DFT results

Q: What does r2SCAN meta-GGA give for W4MoC5 [P-6m2]?
A: The formation energy per atom is -0.17 eV atom⁻¹.

Task: estimate the r2SCAN meta-GGA result for SmMnC2 [Amm2, orthorhombic].
Answer: formation energy per atom -0.33 eV atom⁻¹